First-principles data

formula, space group, theory, remark, highest zone-center phonon [cm⁻¹]
HgCa2NP, P4/mmm, PET-OMAD-S (machine-learned potential), without LO-TO splitting, 599